HSE06 on r²SCAN+rVV10 geometries run on stack of MoS2, WS2 and WS2 (bottom to top) in AbA BaB CbC stacking, sites labeled bottom to top, uppercase for anions and lowercase for cations, strained to the same lattice parameter (remark: not checked against measurements) finished: theoretical band gap = 1.45 eV
r²SCAN-D4//ωB97X-D3(BJ) run on gas-phase ion-pair dissociation e⁻ + CoCl₂(AsH₃) → CoCl(AsH₃)⁺ + Cl⁻ + e⁻ (remark: not checked against measurements) finished: thermochemical threshold energy at 0 K = 7.73 eV
ωB97X-D3(BJ) run on gaseous Sb(NH2)3⁺, doublet, cation of: triamidoantimony finished: Sb-N distance (center to ligand) = 1.973 Å, N-Sb-N angle = 101 degrees
r²SCAN+rVV10 on rescaled rev-vdW-DF2 geometries run on atomic O on the Pd(100) surface, 1.6 O atoms/nm², most stable site (remark: the same calculation in rev-vdW-DF2 missed its lab check on pure metals) finished: adsorption energy (O taken from gaseous H2O minus H2, negative if exothermic) = 0.93 eV
RPBE//r²SCAN+rVV10 run on Pt(111) slab, initially bare, with Br surface coverage of 11.2 atoms per square nanometre, 0.80 nm² supercell (remark: a rebuilt layer, which a real surface needn't reach; r2SCAN+rVV10 missed its lab check on level shifts; r2SCAN+rVV10's magnetism here may be an artefact) finished: work function = 6.22 eV, change in work function from the unmodified surface = 0.72 eV
r²SCAN ΔSCF run on beta-Si₃N₄, Ge replacing Si adjacent to O replacing N (GeSi–ON), charge -1, on the N site with 3 Si at 1.73 Å, atom: Si with 1 O at 1.63 Å and 3 N at 1.73 to 1.74 Å, 1.6 Å from the defect (remark: such values missed their lab check; the frozen core may make Si's shifts 10 to 20% too large) finished: core-level Si 2p binding-energy shift (relative to the perfect crystal) = -0.10 eV, initial-state part of the Si 2p shift (relative to the perfect crystal) = -0.22 eV, final-state (screening) part of the Si 2p shift (relative to the perfect crystal) = 0.12 eV
r²SCAN+rVV10 run on freestanding (111)-oriented monoclinic ZrO₂ (P21/c) thin film with a thickness of 8 cation layers, each face losing 4 O per 49 Å² and gaining 2 F for every O lost (remark: not checked against measurements) finished: surface energy (mean of both faces, relative to the crystal and free HF and H2O at 0 K) = -0.85 J/m², energy relative to the bulk monoclinic (P21/c) phase and free HF and H2O at 0 K = -163.5 meV per cation, energy change from the bare film (per O replaced by 2 F, taking up HF and giving off H2O, negative if favorable) = -1.861 eV, magnitude of the difference between its faces' vacuum levels = 0.00 eV, change in ionisation energy from the bare film (from the bulk band edge, mean of both faces) = 2.55 eV
DFT-PBEsol run on intermetallic NiAl in Pm3̄m, No. 221, surface step with line direction [001] on the (110) plane, 1 ML high, unreconstructed (remark: not checked against measurements; fitted to a few narrow terraces) finished: step-step repulsion coefficient A (in an energy per length of A/w² for terraces of width w) = 631 meV Å
r²SCAN ΔSCF on r²SCAN+rVV10 geometries run on α-cristobalite SiO2(101) with 4.9 single silanols per nm², O atom (in C4H11O3Si; bonded to C and Si; accepting an H bond from O) of the adsorbed product of the step O-Si(OEt)3* + H2O → O-Si(OH)(OEt)2* + EtOH (earlier: Si(OEt)4 binds at O-H and loses OEt as EtOH), coverage 0.61 per nm² (remark: its lab check passed, but had no case like this; the product may have lower forms) finished: core-level O 1s binding energy (from the vacuum level of the adsorbate-free surface, calibrated to one measured line) = 538.20 eV, core-level O 1s binding-energy shift (relative to the substrate's own line) = 0.23 eV, initial-state part of the O 1s shift (relative to the substrate's own line) = 0.20 eV, final-state (screening) part of the O 1s shift (relative to the substrate's own line) = 0.03 eV
DFT-r2SCAN run on AlN (aluminum nitride), Ti replacing Al adjacent to H at an interstitial site (Ti_Al–Hᵢ), charge 0, Cs symmetry, local vibrational mode: the 2nd highest of 3 finished: share of the mode's kinetic energy (on the defect's H) = 0.96, angle of the motion from the c axis (for the defect's H) = 89 degrees
RPBE//rev-vdW-DF2 run on the reaction CCH2OH* + O* → CCHOH* + OH* on Ru(0001) (remark: not checked against measurements) finished: reaction energy (each species adsorbed separately) = 0.22 eV
transition-state theory on HSE06-D3(BJ)//r²SCAN+rVV10 run on amorphous AlOF, ligand transfer F* + BCl3 → Cl* + BFCl2, which hands Cl to a top Al atom (originally bonded to 4 F and 2 O), 1.39 nm² supercell (remark: r2SCAN+rVV10 missed its lab check on barriers; a lower path may exist; much of the barrier may be the way back from a partly reacted state; one site of one small amorphous model; the barrier may be largely the molecule's release from another site; the starting site has a lower form) finished: log10 of the rate of crossing the barrier in s⁻¹ (from the gas at 1 Torr, per free site, 150 °C) = 2.2, log10 of the rate of crossing the barrier in s⁻¹ (from the gas at 1 Torr, per free site, 250 °C) = 2.1, log10 of the rate of crossing the barrier in s⁻¹ (from the gas at 1 Torr, per free site, 350 °C) = 2.1, log10 of the rate constant of crossing the barrier in s⁻¹ (from the adsorbed state, 150 °C) = 7.9, log10 of the rate constant of crossing the barrier in s⁻¹ (from the adsorbed state, 250 °C) = 9.0, log10 of the rate constant of crossing the barrier in s⁻¹ (from the adsorbed state, 350 °C) = 9.8
PW6B95-D3(BJ)//ωB97X-D3(BJ) run on entrance-channel complex of the gas-phase IrF₆ + AlH₃ → IrHF₅ + AlH₂F exchange reaction, spin-3/2 state (remark: not checked against measurements; a structure keeps a stray imaginary mode; strong spin-orbit coupling is left out) finished: enthalpy at 298 K relative to the separated reactants = -221.5 kJ/mol
PBEsol on r²SCAN geometries run on an extra Na atom in amorphous Y2Si2O7, Fermi level at mid-gap (remark: not checked against measurements; a learned potential made the glass) finished: most stable charge state = 1 e
scalar-relativistic r²SCAN run on isolated neutral F–Ga atom pair, lowest-energy electronic solution found, interaction potential in units of the bare nucleus–nucleus Coulomb energy (remark: not checked against measurements) finished: screening function (1 Å apart) = 0.00876, screening function (1.1 Å apart) = 0.00476, screening function (1.2 Å apart) = 0.00204, screening function (1.3 Å apart) = 0.000228, screening function (1.4 Å apart) = -0.000966, screening function (1.5 Å apart) = -0.00174
optB88-vdW//rev-vdW-DF2 run on cyclic adsorbate cyclo[CCCH(O)CCHCH] on a Mo(111) slab (remark: the same calculation in rev-vdW-DF2 missed its lab check) finished: formation energy (against H2O(g), CH4(g) and H2(g)) = 6.24 eV
r²SCAN+rVV10 on rescaled PBEsol geometries run on CoSi2, open step along [11-2] on the (111) surface, fluorite structure, unreconstructed, terrace ending in a whole Si-Co-Si layer, one layer high, from the vicinal (132) surface with terraces 7.5 Å wide, second lowest-energy edge termination in PBEsol at midway chemical potentials, whose least coordinated atom is Si with 5 neighbours, stoichiometric (remark: this method missed its lab check) finished: step formation energy per period = 1860 meV, step formation energy per length = 286.2 meV/Å
PBEsol on HSE06 geometries run on rutile TiO₂, Ga replacing Ti (GaTi), charge +1, spin 1, about Cs symmetry, nucleus: O with 3 Ti at 1.92 to 2.09 Å, 2.71 Å from the atom with the most spin, mean of 2 alike finished: isotropic ¹⁷O hyperfine coupling a = -5.14 MHz, axial ¹⁷O hyperfine coupling b (A∥ = a + 2b) = 3.63 MHz, quadrupole coupling eQVzz/h of ¹⁷O = -1.46 MHz, net spin on the atom (in its Voronoi cell) = 0.087 electrons
DFT-r2SCAN run on low-density a-InGaZnO₄ (ρ = 5.24 g/cm³), O atom (bonded to 1 In, 1 Ga and 1 Zn; 3.55 Å from the defect) at interstitial H (charge -1; as a hydroxyl; nearest metals Ga at 2.5 Å, In at 2.6 Å, Zn at 2.8 Å, In at 3.0 Å and In at 3.1 Å) (remark: such values missed their lab check; a learned potential made the glass; metals trap two of the electrons, and in HSE06 such forms are almost never as stable as charge +1) finished: quadrupole coupling C_Q of ¹⁷O = 5.96 MHz, field-gradient asymmetry η = 0.17
DFT-r2SCAN run on Co segregant at the Ti-terminated Cu(111)/TiN(111) coincidence interface, one solute per 0.66 nm² of interface, lattice-matched at 4:3 surface cells with a 30° twist, mismatch strain of -2.4% and -2.4% taken up by TiN (remark: not checked against measurements; an idealized interface, with no sites tried inside the TiN) finished: segregation energy from a substitutional site in bulk Cu (negative if bound) (most stable site) = -0.21 eV
rev-vdW-DF2 run on the reaction CH2CHCCH* → CH2CHCC* + H* on Al/Ir-terminated IrAl(110) (remark: this method missed its lab check) finished: activation barrier from the adsorbed reactant = 1.56 eV, energy of the transition state relative to the gas-phase reactant = -1.37 eV
RPBE run on C54 TiSi2 in Fddd, vacancy of Ti (remark: not checked against measurements) finished: lowest principal value of the elastic dipole (positive if it expands the crystal) = -5.1 eV, middle principal value of the elastic dipole (positive if it expands the crystal) = -2.0 eV, highest principal value of the elastic dipole (positive if it expands the crystal) = -1.9 eV
ωB97M-V//ωB97X-D3(BJ) run on gas-phase dissociation SiMe2F2⁺ → SiMeF2⁺ + CH3 (remark: not checked against measurements) finished: dissociation energy at 0 K = 1.23 eV
DFT-r2SCAN run on V2N in P-31m, interstitial H, most stable site, H next to 6 V and 2 N finished: Bader charge of H = -0.64 e, Bader volume of H = 4.6 Å³
r²SCAN+SOC + a Boltzmann size-effect model run on rock-salt ZrP, monocrystalline, zero surface specularity, mean over crystallographic orientations (remark: not checked against measurements; its bulk resistivity comes from a calculation that missed its lab check) finished: square-wire resistivity at 295 K (5 nm wide) = 46.6 μΩ cm, square-wire resistivity at 295 K (10 nm wide) = 36.6 μΩ cm, square-wire resistivity at 295 K (20 nm wide) = 32.0 μΩ cm, square-wire resistivity at 295 K (50 nm wide) = 29.4 μΩ cm
RPBE//rev-vdW-DF2 run on Mo(NH₂)Cl₃* decomposition to Mo(NH₂)Cl₂* + Cl* over Mo/N-terminated β-Mo₂N(001) (remark: this method puts whole depositions too far uphill) finished: reaction energy (each species adsorbed separately) = 0.17 eV
ωB97M-V//ωB97X-D3(BJ) run on gas-phase dissociative ionization e⁻ + AlMe2(iBu) → AlMe2⁺ + iBu + 2 e⁻ (remark: not checked against measurements) finished: thermochemical threshold energy at 0 K = 9.46 eV
r²SCAN-D4//ωB97X-D3(BJ) run on pre-reactive complex in the gas-phase insertion reaction of NbI₅ with SiF₂ to give Nb(SiF₂I)I₄, multiplicity: singlet (remark: not checked against measurements) finished: enthalpy at 298 K relative to the separated reactants = -35.5 kJ/mol
r²SCAN+rVV10 on r²SCAN geometries run on interstitially incorporated Y in amorphous Si₄O₅N₂, energetically preferred site of each cell, arithmetic mean over cells (remark: not checked against measurements; a learned potential made the glass; an electronic state is unsure) finished: transition level above valence band (+1/0) = 2.46 eV
HSE06//r²SCAN+rVV10 run on 4H-SiC(0001), with one H on each top Si atom, after adsorbing 12.2 H per nm², 0.98 nm² supercell (remark: a rebuilt layer, which a real surface needn't reach; on the hexagonally stacked one of this polytype's two terraces; r2SCAN+rVV10 missed its lab check on level shifts) finished: highest occupied level of the slab's upper half (relative to vacuum) = -6.54 eV, lowest unoccupied level of the slab's upper half (relative to vacuum) = -2.81 eV
r²SCAN+rVV10 run on OH-terminated amorphous HfO₂ (6.7 OH nm⁻²), reaction O-H* + Hf(NEtMe)4 → O-Hf(NEtMe)3* + HNEtMe (Hf(NEtMe)4 = tetrakis(ethylmethylamido)hafnium) at a full inhibitor layer of bis(dimethylamino)dimethylsilane (bound by SiMe2(NMe2)2 + H* → SiC4H12N* + C2H7N; 1.7 per nm²), less one molecule per cell,, surface cell area 1.19 nm² (remark: not checked against measurements; crowded by its periodic images; one patch of a glass that a learned potential made; other bonds change too) finished: activation barrier (from the adsorbed state) = 0.03 eV
TASK run on H interstitial near the amorphous HfO₂/amorphous SiO₂ interface, distance to interface 1 = 3.8 Å, in a-HfO₂, CN(O) = 1 at q = +1, CN(Hf) = 3 at q = -1 (remark: one site in one model; the same calculation in HSE06 missed its lab check) finished: effective correlation energy U (charge 0) = -4.52 eV